Calculated properties

IrW3 (space group Pm-3n, no. 223); optB88-vdW; electronic DOS in a window of about ±0.2 eV centered on the Fermi energy 1.020 states/eV per atom; Hill shear modulus 124.7 GPa; Hill-averaged Young's modulus 330.7 GPa; elastic modulus C11 589.4 GPa; elastic modulus C12 181.8 GPa; elastic modulus C44 88.71 GPa